DFT results

When Sn₃PtS₇Se in R3m (uniaxial strain ε = +1% along [0001]) is calculated with PW91 (remark: doubtful), the m_e* is 0.53 mₑ.

When Sn₂SiGeO₈ in Immm is calculated with PBEsol, the m_e* is 0.20 mₑ.

We ran PBEsol on InGa4AlAs6 in P3m1 (-1.5% uniaxial strain along [0001]) (remark: doubtful: the gap is so narrow that the bands may be inverted) and found that its m_e* is 0.14 mₑ.

When AsI3 in R-3 is calculated with PBEsol+D3, the m_e* is 0.68 mₑ.

We ran SCAN on Al₅NP₄ in Imm2 and found that its m_e* is 0.45 mₑ.

When BAl₅P₆ in Cm is calculated with PBE+D3(BJ), the m_e* is 0.40 mₑ.

When MgCdZnO₃ in Cm is calculated with LDA, the m_e* is 0.16 mₑ.

Experiment gives unstrained SiC (α, wurtzite, P63mc) an electron mass of 0.6 m_e. We ran GFN1-xTB (tight binding) on 21R-SiC in R3m (-1.6% biaxial strain in the (0001) plane) and found that its m_e* is 0.57 mₑ.

We ran AM05 on Ga₃PAs₂ in P3m1 and found that its m_e* is 0.05 mₑ.

When MgCl2 in P42/mnm (-2% biaxial strain in the (001) plane) is calculated with PBEsol+D3, the m_e* is 0.36 mₑ.

We ran LDA on Li₂BiSbO₆ in P4/m (remark: doubtful: the gap is so narrow that the bands may be inverted) and found that its m_e* is 0.25 mₑ.

We ran PBEsol on lithium hexafluoroarsenate(V) in R3̄ (cell parameters taken from LiPF₆) and found that its m_e* is 1.22 mₑ.

When Ge₂TiZrO₆ in P4/mmm is calculated with LDA, the m_e* is 0.29 mₑ.

When rock-salt lithium bromide in Fm3̄m (at a pressure of 0.5 GPa) is calculated with PBEsol, the m_e* is 0.34 mₑ.

When ordered Sn₀.₅Si₀.₅C in P6₃mc is calculated with LDA, the m_e* is 0.36 mₑ.

We ran PBE on Sc₂GeTiO₇ in Cm (remark: doubtful) and found that its m_e* is 2.22 mₑ.

When AgCu5I6 in Pm (+0.75% uniaxial strain along [010]) is calculated with PBE, the m_e* is 0.15 mₑ.

We ran PBEsol on MgCd₂Se₃ in P2₁ (uniaxial strain ε = +1% along [010]) (remark: doubtful: it relaxed to a cell whose proportions differ from the given one's by over 8%) and found that its m_e* is 0.11 mₑ.

When Cs₂CdF₂Cl₂ in P4/mmm is calculated with LDA, the m_e* is 0.43 mₑ.

We ran WC on Na₂HgO₂ in I4/mmm and found that its m_e* is 0.55 mₑ.

We ran PBE on LaCuOTe in P4/nmm (+2.25% shear strain between [110] and [001]) and found that its m_e* is 0.50 mₑ.

We ran LDA on CdSnO3 in C2/m (-1.6% biaxial strain in the (100) plane) and found that its m_e* is 0.17 mₑ.

When a two-dimensional crystal of zirconium nitride bromide (under an in-plane biaxial strain of +2%) is calculated with PBEsol, the m_e* is 0.61 mₑ.

We ran LDA on MoSeTe in P6̄m2 and found that its m_e* is 0.46 mₑ.

We ran WC on KScCd₂F₈ in Cm and found that its m_e* is 0.72 mₑ.

We ran LDA on a two-dimensional crystal of ordered Hf₀.₅Zr₀.₅S₂ (remark: doubtful) and found that its m_e* is 0.43 mₑ.

When SnWO₅ in Pm is calculated with r²SCAN (remark: doubtful), the m_e* is 0.48 mₑ.

When PbGeP₂ in R3m is calculated with r²SCAN+rVV10 (remark: doubtful: the gap is so narrow that the bands may be inverted), the m_e* is 0.32 mₑ.

When Zn2SnGeO6 in R3 is calculated with PBE, the m_e* is 0.18 mₑ.

We ran r²SCAN on Mg2ZrHfO6 in P4/mmm and found that its m_e* is 0.29 mₑ.

When ordered Cd₀.₅Zn₀.₅Te in R3m is calculated with GLLB-SC, the m_e* is 0.10 mₑ.

We ran PBE on ordered Ga₀.₇₅Al₀.₂₅N in R3̄m and found that its m_e* is 0.26 mₑ.